When Sn$_{4}$SSe$_{2}$Te (space group C2/m) is calculated with hybrid DFT (HSE06), the E$_{form}$ is -0.33 eV per atom. When Y$_{2}$PtIn (space group P4/mmm) is calculated with BLYP, the theoretical bandgap is 0.00 eV. We ran r2SCAN-L on Hf$_{2}$ZrCuN (space group P4/mmm) and found that its cell volume per atom is 16.7 Å³ per atom. When Rb$_{2}$NaLiZn$_{2}$O$_{4}$ (space group Cm) is calculated with DFT (r2SCAN), the highest Γ-point phonon frequency of the simulation cell is 608.2 cm-1 and the ΔH$_{mix}$ relative to RbLiZnO$_{2}$ (C2/m) and RbNaZnO$_{2}$ (C2/m) is 16.44 meV per atom. We ran DFT-PBEsol on AgPbTeF (space group P4/nmm) (under an applied pressure of 1.5 GPa) and found that its lowest zone-center optical phonon frequency (negative if imaginary) is 41.83 cm-1, its ⟨ε$_{∞}$⟩ is 12.23 and its isotropically averaged refractive index n(λ → ∞) is 3.497. When NaLiBaSnO$_{4}$ (space group I-4) is calculated with DFT (r2SCAN), the ⟨ε$_{∞}$⟩ is 3.367, the isotropically averaged refractive index n(λ → ∞) is 1.835 and the birefringence (n$_{e}$ − n$_{o}$) is 0.021. When K$_{2}$Na$_{2}$MgZn$_{3}$P$_{4}$ (space group Fmm2) (+2% strain applied along the [100] axis) is calculated with DFT-PBEsol, the cell volume per atom is 21.3 Å³ per atom. When TaCo2Ni (space group P4/mmm) is calculated with r2SCAN-L, the total magnetic moment per atom is 0.21 μ_B/atom. When cristobalite-type PNO (space group I2$_{1}$2$_{1}$2$_{1}$) is calculated with hybrid DFT (HSE06), the theoretical smallest direct gap is 7.256 eV. When Zn$_{4}$Se$_{2}$STe (space group Pm) is calculated with Stillinger-Weber (force field), the bulk modulus is 80 GPa. We ran DFT-PBEsol on CuAu$_{2}$AsSe$_{4}$ (space group I-42m) (remark: without LO-TO splitting) and found that its ω$_{max}$(Γ) is 205 cm-1. We ran LAK on Zr$_{2}$Ti$_{2}$CN (space group Cmmm) (remark: doubtful: it includes the strain energy of another functional's geometry) and found that its ΔH$_{mix}$ relative to Zr$_{4}$CN (Cmmm) and Ti$_{4}$CN (Cmmm) is 6.286 meV per atom. When MgPt$_{2}$In (space group Pmm2) is calculated with PET-OMat-S (machine-learned potential), the bulk modulus is 133 GPa. When Cs3KH4S4 (space group R3m) is calculated with PBEsol+D3(BJ) (remark: doubtful: it includes the strain energy of another functional's geometry), the ΔH$_{mix}$ relative to KHS (R3m) and CsHS (R3m) is 17.47 meV per atom. We ran DFT-PBEsol on WRuIrCo (space group Pmmm) and found that its bulk modulus is 343 GPa. We ran DFT-PBEsol on Nb$_{7}$Mo (space group I4/mmm) and found that its single-crystal elastic constant C33 is 279.8 GPa, its single-crystal elastic constant C44 is 15.35 GPa and its Poisson's ratio ν$_{H}$ in the Hill approximation is 0.435. When Ge$_{5}$C (space group P3m1) is calculated with DFT (r2SCAN), the N(E) within ~0.2 eV of E$_{F}$ is 0.072 states/eV per atom. When TaNi$_{2}$Cu (space group P4/mmm) is calculated with DFT (LDA) (remark: doubtful: it includes the strain energy of another functional's geometry), the E$_{form}$ is -0.11 eV per atom. We ran DFT (LDA) on Hf$_{2}$ZrVN$_{4}$ (space group Pmmm) (remark: doubtful: it includes the strain energy of another functional's geometry) and found that its E$_{form}$ is -1.92 eV per atom. When ScGe$_{2}$SbSeS$_{4}$ (space group Cm) is calculated with DFT-PBEsol, the E$_{form}$ is -0.70 eV per atom. When In$_{5}$AlN$_{6}$ (space group P3m1) is calculated with hybrid DFT (HSE06), the theoretical bandgap is 1.07 eV. We ran r2SCAN+D3(BJ) on Y$_{2}$H$_{2}$ClI$_{3}$ (space group P3m1) and found that its directional harmonic mean hole mass ⟨1/m$_{h}$*⟩⁻¹ is 1.181 m0. When Mg$_{2}$ZrTiO$_{6}$ (space group C2/m) is calculated with hybrid DFT (HSE06), the theoretical bandgap is 3.91 eV. When BeCdZn2Se4 (space group R3m) is calculated with SevenNet-0 (machine-learned potential), the single-crystal elastic constant C44 is 17.20 GPa, the Poisson's ratio ν$_{H}$ in the Hill approximation is 0.345, the isotropic aggregate V$_{P}$ is 4.120 km s⁻¹, the speed of sound (shear waves, polycrystal) is 2.002 km s⁻¹ and the Debye temperature derived from elastic moduli is 234.0 K.